Simulation summary

Crystal, Symmetry, Case, Theory, Calculated largest Eg near the Fermi energy [eV], Calculated energy separation between the highest filled and lowest empty states [eV]
Ba6HfO8, Fm-3m, "neutral Ba(i), 30 atoms per supercell", HSE06, 2.631, 0.000
Ba4Au2AsP, P2/m, "Cu(Au) (site 1 of 2), 1 of 8 replaced", PBEsol, 0.525, 0.525
Pb4Cd3SeTe6, P-1, "neutral Te(Pb) (next to 1 Se and 5 Te), 28 atoms per supercell", B3PW91, 1.028, 1.028
BaSr2MgSi2O8, P-3m1, "S(O) (6-fold site), 1 of 24 replaced", vdW-DF3-opt2, 4.593, 4.593